With r²SCAN with half a core hole, we obtain for an O atom (of a hydroxyl; neighbours Ga at 1.92 Å (which has 4 O), Zn at 2.08 Å (4 O), Zn at 2.22 Å (5 O); H at 0.970 Å; 0.97 Å from the defect) at interstitial H (charge +1; as a hydroxyl; nearest metals Ga at 2.4 Å, Zn at 2.5 Å, Zn at 2.6 Å, Ga at 2.8 Å and Zn at 3.1 Å) in amorphous Ga-Zn oxide (Ga:Zn = 1:2) (1 eV broadening, energy scale calibrated to ZnO's measured peak) (remark: not checked against measurements; a learned potential made the glass) a peak cross-section of the O K-edge absorption (the only peak) of 1.44 Mb.
With r²SCAN with a full core hole, we obtain for an O atom (neighbours Zn at 1.98 Å (which has 4 O), In at 2.05 Å (4 O), In at 2.07 Å (5 O); 2.35 Å from the defect) at an O vacancy (charge +2; the missing O was bonded to 2 In and 2 Zn; nearest metals In at 2.4 Å, In at 2.5 Å, Zn at 2.6 Å, Zn at 2.6 Å and Zn at 3.4 Å) in amorphous In-Zn oxide (In:Zn = 1:5) (1 eV broadening, energy scale calibrated to ZnO's measured peak) (remark: not checked against measurements; a learned potential made the glass) a peak cross-section of the O K-edge absorption (1st of 2 peaks) of 1.10 Mb and a peak cross-section of the O K-edge absorption (2nd of 2 peaks) of 0.57 Mb.
With LAK with a full core hole on r²SCAN geometries, we obtain for an O atom (neighbours Ga at 1.84 Å (which has 4 O), Ga at 1.97 Å (5 O), In at 2.15 Å (6 O)) in amorphous InGaZnO4 (cooled at 3 K/ps) (defect-free, quenched sample 8, 1 eV broadening, energy scale calibrated to ZnO's measured peak) (remark: not checked against measurements; a learned potential made the glass) a peak cross-section of the O K-edge absorption (1st of 4 peaks) of 0.95 Mb, a peak cross-section of the O K-edge absorption (2nd of 4 peaks) of 0.78 Mb, a peak cross-section of the O K-edge absorption (3rd of 4 peaks) of 0.75 Mb and a peak cross-section of the O K-edge absorption (4th of 4 peaks) of 0.44 Mb.
With r²SCAN with a full core hole, we obtain for an O atom (neighbours Ga at 1.80 Å (which has 4 O), In at 2.10 Å (5 O), In at 2.31 Å (6 O)) in amorphous In-Ga oxide (In:Ga = 1:2) (defect-free, quenched sample 8, 1 eV broadening, energy scale calibrated to ZnO's measured peak) (remark: not checked against measurements; a learned potential made the glass) a peak cross-section of the O K-edge absorption (1st of 3 peaks) of 1.10 Mb, a peak cross-section of the O K-edge absorption (2nd of 3 peaks) of 1.02 Mb and a peak cross-section of the O K-edge absorption (3rd of 3 peaks) of 0.42 Mb.
With r²SCAN with half a core hole, we obtain for an O atom (neighbours Zn at 1.90 Å (which has 4 O), Zn at 2.07 Å (4 O), In at 2.24 Å (5 O), In at 2.26 Å (6 O)) in amorphous oxide of In and Zn in the atomic ratio 1:2 (non-defective cell, melt-quench realization 4, spectrum broadened by 1 eV, photon energies calibrated using the experimental ZnO peak) (remark: not checked against measurements; a learned potential made the glass) a peak cross-section of the O K-edge absorption (1st of 3 peaks) of 0.95 Mb, a peak cross-section of the O K-edge absorption (2nd of 3 peaks) of 1.05 Mb and a peak cross-section of the O K-edge absorption (3rd of 3 peaks) of 0.45 Mb.
Calculations on an O atom (neighbours Ga at 1.83 Å (which has 4 O), Zn at 1.88 Å (4 O), In at 2.15 Å (6 O)) in In-Ga-Zn oxide (amorphous, 1:4:1 metal atomic ratio) (non-defective cell, melt-quench realization 8, spectrum broadened by 1 eV, photon energies calibrated using the experimental ZnO peak) with LAK with a full core hole on r²SCAN geometries (remark: not checked against measurements; a learned potential made the glass) yield a peak cross-section of the O K-edge absorption (1st of 4 peaks) of 1.10 Mb, a peak cross-section of the O K-edge absorption (2nd of 4 peaks) of 0.94 Mb, a peak cross-section of the O K-edge absorption (3rd of 4 peaks) of 0.92 Mb and a peak cross-section of the O K-edge absorption (4th of 4 peaks) of 0.38 Mb.
With r²SCAN with a full core hole, we obtain for an O atom (neighbours In at 2.13 Å (which has 6 O), In at 2.13 Å (6 O), In at 2.14 Å (5 O), In at 2.45 Å (6 O)) in amorphous oxide of In and Ga in the atomic ratio 2:1 (non-defective cell, melt-quench realization 7, spectrum broadened by 1 eV, photon energies calibrated using the experimental ZnO peak) (remark: not checked against measurements; a learned potential made the glass) a peak cross-section of the O K-edge absorption (1st of 3 peaks) of 1.13 Mb, a peak cross-section of the O K-edge absorption (2nd of 3 peaks) of 0.71 Mb and a peak cross-section of the O K-edge absorption (3rd of 3 peaks) of 0.79 Mb.
With r²SCAN with half a core hole, we obtain for an O atom (neighbours Ga at 1.90 Å (which has 3 O), In at 2.15 Å (6 O), In at 2.20 Å (5 O); 3.25 Å from the defect) at an O vacancy (charge 0; the missing O was bonded to 2 Ga and 1 Zn; nearest metals Ga at 1.6 Å, Ga at 1.7 Å, Zn at 2.7 Å, Ga at 3.4 Å and Zn at 3.5 Å) in In-Ga-Zn oxide (amorphous, 2:3:1 metal atomic ratio) (broadened by 1 eV, energy scale aligned to the experimental peak of ZnO) (remark: not checked against measurements; a learned potential made the glass) a peak cross-section of the O K-edge absorption (1st of 3 peaks) of 0.97 Mb, a peak cross-section of the O K-edge absorption (2nd of 3 peaks) of 1.24 Mb and a peak cross-section of the O K-edge absorption (3rd of 3 peaks) of 0.49 Mb.